Calculated properties

formula & system & theory & remark & result \\
\hline
amorphous InGaZnO4 (cooled at 270 K/ps) & O atom (neighbours Zn at 1.84 Å (which has 3 O), Zn at 1.94 Å (5 O), In at 2.03 Å (6 O)), defect-free, quenched sample 3, 1 eV broadening, energy scale calibrated to ZnO's measured peak & LAK with a full core hole on r2SCAN geometries & not checked against measurements; a learned potential made the glass & maximum cross-section σ_max of the 1st of 3 O K-edge absorption peaks 0.82 Mb; O K-edge absorption cross section at the 2nd of 3 peaks 0.71 Mb; O K-edge XANES peak cross-section (peak 3 of 3) 0.79 Mb \\
a-InGaZnO (In:Ga:Zn = 4:1:1) & O atom (neighbours In at 2.06 Å (which has 5 O), In at 2.13 Å (5 O), In at 2.21 Å (5 O), In at 2.45 Å (5 O); 2.4 Å from the defect) at an O vacancy (charge +2; the missing O was bonded to 2 In and 2 Ga; nearest metals Ga at 2.2 Å, In at 2.3 Å, In at 2.5 Å, Ga at 2.8 Å and Zn at 3.3 Å), 1 eV broadening, energy scale calibrated to ZnO's measured peak & LAK with a full core hole on r2SCAN geometries & not checked against measurements; a learned potential made the glass; includes a lasting rearrangement of the glass & maximum cross-section σ_max of the 1st of 4 O K-edge absorption peaks 1.14 Mb; O K-edge absorption cross section at the 2nd of 4 peaks 0.68 Mb; O K-edge XANES peak cross-section (peak 3 of 4) 0.44 Mb; O K-edge absorption cross section at the 4th of 4 peaks 0.44 Mb \\